| formula | space group | theory | calculated VBM–CBM gap [eV] |
|---|---|---|---|
| MgNa3P2O6N | C222_1, no. 20 | r2SCAN+rVV10 | 4.5 |